At the r2SCAN level, Os2VAl (space group Pm-3m) shows a net spin moment of 0.00 μB per atom.